* Al5W [P6322]: PBEsol + Boltzmann transport (remark: the same calculation in r2SCAN missed its lab check) electron mean free path in the a direction at 295 K, as the ρλ product over the electron-phonon resistivity 22.9 nm, phonon-limited electron mean free path at 295 K along the c axis, calculated as ρλ divided by the phonon-limited resistivity 20.0 nm, a-axis electron mean free path at 295 K (current-weighted average) 23.5 nm, current-weighted average electronic mean free path in the c direction at 295 K 22.3 nm
* bcc V: RPBE + Boltzmann transport (remark: the mean free path is too short for Boltzmann transport to be reliable) electron mean free path λ at 295 K, from the ρλ product and the phonon-limited resistivity 1.40 nm, current-weighted average mean free path of electrons at 295 K 1.60 nm
* Zr2Si (zirconium silicide) [I4/mcm]: RPBE + Boltzmann transport (remark: the same calculation in r2SCAN missed its lab check) electron mean free path in the a direction at 295 K, as the ρλ product over the electron-phonon resistivity 8.17 nm, phonon-limited electron mean free path at 295 K along the c axis, calculated as ρλ divided by the phonon-limited resistivity 8.89 nm, a-axis electron mean free path at 295 K (current-weighted average) 8.67 nm, current-weighted average electronic mean free path in the c direction at 295 K 9.78 nm
* α-Al: RPBE + Boltzmann transport electron mean free path λ at 295 K, from the ρλ product and the phonon-limited resistivity 20.0 nm, current-weighted average mean free path of electrons at 295 K 21.3 nm
* CaNi2P2 (calcium nickel phosphide) [I4/mmm]: RPBE + Boltzmann transport (remark: the same calculation in r2SCAN missed its lab check) electron mean free path in the a direction at 295 K, as the ρλ product over the electron-phonon resistivity 7.36 nm, phonon-limited electron mean free path at 295 K along the c axis, calculated as ρλ divided by the phonon-limited resistivity 10.3 nm, a-axis electron mean free path at 295 K (current-weighted average) 8.83 nm, current-weighted average electronic mean free path in the c direction at 295 K 11.2 nm
* rock-salt TaC [Fm-3m]: r²SCAN + Boltzmann transport (remark: this method missed its lab check; the phonons aren't converged; the mean free path is too short for Boltzmann transport to be reliable) electron mean free path λ at 295 K, from the ρλ product and the phonon-limited resistivity 3.33 nm, current-weighted average mean free path of electrons at 295 K 3.50 nm
* Pt2Si [I4/mmm]: r²SCAN + Boltzmann transport (remark: this method missed its lab check) electron mean free path in the a direction at 295 K, as the ρλ product over the electron-phonon resistivity 37.2 nm, phonon-limited electron mean free path at 295 K along the c axis, calculated as ρλ divided by the phonon-limited resistivity 18.4 nm, a-axis electron mean free path at 295 K (current-weighted average) 40.9 nm, current-weighted average electronic mean free path in the c direction at 295 K 28.5 nm
* Ca-Mg-Pd compound Ca2MgPd2 [Immm]: r²SCAN + Boltzmann transport (remark: this method missed its lab check) electron mean free path in the a direction at 295 K, as the ρλ product over the electron-phonon resistivity 21.1 nm, electron mean free path λ along b at 295 K, from the ρλ product and the phonon-limited resistivity 19.4 nm, phonon-limited electron mean free path at 295 K along the c axis, calculated as ρλ divided by the phonon-limited resistivity 19.7 nm, a-axis electron mean free path at 295 K (current-weighted average) 21.8 nm, current-weighted electron mean free path along the b axis at 295 K 20.5 nm, current-weighted average electronic mean free path in the c direction at 295 K 21.6 nm
* CaCu5 [P6/mmm]: PBEsol + Boltzmann transport (remark: the same calculation in r2SCAN missed its lab check) electron mean free path in the a direction at 295 K, as the ρλ product over the electron-phonon resistivity 18.3 nm, phonon-limited electron mean free path at 295 K along the c axis, calculated as ρλ divided by the phonon-limited resistivity 17.8 nm, a-axis electron mean free path at 295 K (current-weighted average) 20.2 nm, current-weighted average electronic mean free path in the c direction at 295 K 18.2 nm
* VIr3 [Pm-3m]: RPBE + Boltzmann transport (remark: the same calculation in r2SCAN missed its lab check) electron mean free path λ at 295 K, from the ρλ product and the phonon-limited resistivity 8.54 nm, current-weighted average mean free path of electrons at 295 K 10.1 nm
* half-Heusler MgNiBi: r²SCAN with spin–orbit coupling + Boltzmann transport (remark: the same calculation in r2SCAN missed its lab check) electron mean free path λ at 295 K, from the ρλ product and the phonon-limited resistivity 10.7 nm, current-weighted average mean free path of electrons at 295 K 11.2 nm
* Ta3Be2 [P4/mbm]: r²SCAN + Boltzmann transport (remark: this method missed its lab check; the phonons aren't converged; the mean free path is too short for Boltzmann transport to be reliable) electron mean free path in the a direction at 295 K, as the ρλ product over the electron-phonon resistivity 3.07 nm, phonon-limited electron mean free path at 295 K along the c axis, calculated as ρλ divided by the phonon-limited resistivity 3.19 nm, a-axis electron mean free path at 295 K (current-weighted average) 3.39 nm, current-weighted average electronic mean free path in the c direction at 295 K 3.60 nm
* B33 ZrAl: r²SCAN with spin–orbit coupling + Boltzmann transport (remark: the same calculation in r2SCAN missed its lab check) electron mean free path in the a direction at 295 K, as the ρλ product over the electron-phonon resistivity 4.04 nm, electron mean free path λ along b at 295 K, from the ρλ product and the phonon-limited resistivity 4.79 nm, phonon-limited electron mean free path at 295 K along the c axis, calculated as ρλ divided by the phonon-limited resistivity 5.26 nm, a-axis electron mean free path at 295 K (current-weighted average) 4.78 nm, current-weighted electron mean free path along the b axis at 295 K 4.84 nm, current-weighted average electronic mean free path in the c direction at 295 K 5.54 nm
* Au-In-Ga compound Au2InGa2 [P6_3/mmc]: r²SCAN + Boltzmann transport (remark: this method missed its lab check) electron mean free path in the a direction at 295 K, as the ρλ product over the electron-phonon resistivity 10.9 nm, phonon-limited electron mean free path at 295 K along the c axis, calculated as ρλ divided by the phonon-limited resistivity 8.94 nm, a-axis electron mean free path at 295 K (current-weighted average) 11.7 nm, current-weighted average electronic mean free path in the c direction at 295 K 10.4 nm
* δ-AuSn [P6_3/mmc]: r²SCAN + Boltzmann transport (remark: this method missed its lab check) electron mean free path in the a direction at 295 K, as the ρλ product over the electron-phonon resistivity 9.94 nm, phonon-limited electron mean free path at 295 K along the c axis, calculated as ρλ divided by the phonon-limited resistivity 8.36 nm, a-axis electron mean free path at 295 K (current-weighted average) 10.0 nm, current-weighted average electronic mean free path in the c direction at 295 K 9.65 nm
* SrNi2Ge (strontium nickel germanide) [P6_3/mmc]: r²SCAN + Boltzmann transport (remark: this method missed its lab check) electron mean free path in the a direction at 295 K, as the ρλ product over the electron-phonon resistivity 9.63 nm, phonon-limited electron mean free path at 295 K along the c axis, calculated as ρλ divided by the phonon-limited resistivity 7.98 nm, a-axis electron mean free path at 295 K (current-weighted average) 9.84 nm, current-weighted average electronic mean free path in the c direction at 295 K 10.3 nm
* body-centered cubic Mo: r²SCAN with spin–orbit coupling + Boltzmann transport electron mean free path λ at 295 K, from the ρλ product and the phonon-limited resistivity 11.8 nm, current-weighted average mean free path of electrons at 295 K 13.6 nm
* ScRu2 [P63/mmc]: RPBE + Boltzmann transport (remark: the same calculation in r2SCAN missed its lab check; the mean free path is too short for Boltzmann transport to be reliable) electron mean free path in the a direction at 295 K, as the ρλ product over the electron-phonon resistivity 1.69 nm, phonon-limited electron mean free path at 295 K along the c axis, calculated as ρλ divided by the phonon-limited resistivity 1.41 nm, a-axis electron mean free path at 295 K (current-weighted average) 2.11 nm, current-weighted average electronic mean free path in the c direction at 295 K 1.60 nm
* o-ScRuSi: r²SCAN with spin–orbit coupling + Boltzmann transport (remark: the same calculation in r2SCAN missed its lab check; the mean free path is too short for Boltzmann transport to be reliable) electron mean free path in the a direction at 295 K, as the ρλ product over the electron-phonon resistivity 1.79 nm, electron mean free path λ along b at 295 K, from the ρλ product and the phonon-limited resistivity 2.12 nm, phonon-limited electron mean free path at 295 K along the c axis, calculated as ρλ divided by the phonon-limited resistivity 1.82 nm, a-axis electron mean free path at 295 K (current-weighted average) 2.00 nm, current-weighted electron mean free path along the b axis at 295 K 2.35 nm, current-weighted average electronic mean free path in the c direction at 295 K 2.03 nm
* Al-Mo compound Al5Mo [R-3c]: r²SCAN with spin–orbit coupling + Boltzmann transport (remark: the same calculation in r2SCAN missed its lab check) electron mean free path in the a direction at 295 K, as the ρλ product over the electron-phonon resistivity 11.1 nm, phonon-limited electron mean free path at 295 K along the c axis, calculated as ρλ divided by the phonon-limited resistivity 9.84 nm, a-axis electron mean free path at 295 K (current-weighted average) 12.0 nm, current-weighted average electronic mean free path in the c direction at 295 K 11.5 nm
* Ni3Sn [Pmmn], with the a axis shorter than b: PBEsol + Boltzmann transport (remark: the same calculation in r2SCAN missed its lab check) electron mean free path in the a direction at 295 K, as the ρλ product over the electron-phonon resistivity 13.3 nm, electron mean free path λ along b at 295 K, from the ρλ product and the phonon-limited resistivity 14.2 nm, phonon-limited electron mean free path at 295 K along the c axis, calculated as ρλ divided by the phonon-limited resistivity 13.4 nm, a-axis electron mean free path at 295 K (current-weighted average) 14.3 nm, current-weighted electron mean free path along the b axis at 295 K 14.9 nm, current-weighted average electronic mean free path in the c direction at 295 K 14.3 nm
* Zr-Ni-Al compound ZrNi2Al5 [I4/mmm]: r²SCAN + Boltzmann transport (remark: this method missed its lab check) electron mean free path in the a direction at 295 K, as the ρλ product over the electron-phonon resistivity 12.2 nm, phonon-limited electron mean free path at 295 K along the c axis, calculated as ρλ divided by the phonon-limited resistivity 13.5 nm, a-axis electron mean free path at 295 K (current-weighted average) 14.0 nm, current-weighted average electronic mean free path in the c direction at 295 K 14.5 nm
* hcp Mg: r²SCAN + Boltzmann transport electron mean free path in the a direction at 295 K, as the ρλ product over the electron-phonon resistivity 25.4 nm, phonon-limited electron mean free path at 295 K along the c axis, calculated as ρλ divided by the phonon-limited resistivity 26.9 nm, a-axis electron mean free path at 295 K (current-weighted average) 27.0 nm, current-weighted average electronic mean free path in the c direction at 295 K 28.4 nm
* RhSi (rhodium silicide) [Pnma]: r²SCAN + Boltzmann transport (remark: this method missed its lab check) electron mean free path in the a direction at 295 K, as the ρλ product over the electron-phonon resistivity 4.49 nm, electron mean free path λ along b at 295 K, from the ρλ product and the phonon-limited resistivity 6.56 nm, phonon-limited electron mean free path at 295 K along the c axis, calculated as ρλ divided by the phonon-limited resistivity 4.68 nm, a-axis electron mean free path at 295 K (current-weighted average) 5.35 nm, current-weighted electron mean free path along the b axis at 295 K 9.03 nm, current-weighted average electronic mean free path in the c direction at 295 K 4.94 nm